With HSE06@PBE, we obtain for ordered Sn0.5Si0.5O2 (P2, #3) a computed widest gap near the Fermi level of 4.346 eV and a computed gap between filled and empty levels of 4.346 eV. Calculations on the (10-10) surface of wurtzite BN (8.8 Å film) with MS2 (remark: doubtful: it includes the strain energy of another functional's geometry) yield a surface energy of 2.23 J/m2. With DFT (PBE), we obtain for Al2TaNbO8 (Cm) a volume of 12.3 Å³/atom. Calculations on PtIrO4 (P-3m1, #164) with DFT (PBE) yield a density of states within about 0.4 eV of the Fermi level of 0.385 states/eV per atom. With rev-vdW-DF2, we obtain for a two-dimensional structure of InSb3Se3Te3 a computed band gap of 0.48 eV. With PET-MAD-S 1.6+D3(BJ) (machine-learned potential), we obtain for ZrHf3SSe7 (Cm, #8) a lowest optical phonon at the zone centre (negative if imaginary) of 55.52 cm⁻¹. Calculations on the (1 0 0) surface of NiPdRuSi6 (I4mm, #107) (5.9 Å film) with DFT (PBEsol) yield a density of states within about 0.2 eV of the Fermi level of 0.401 states/eV per atom. With r2SCAN meta-GGA, we obtain for Si5C7 (P1, #1) a computed band gap of 1.18 eV.